PBE run on K6NiBi3Sb2 (space group Pmmn) finished: magnetic moment = 0.00 μB/atom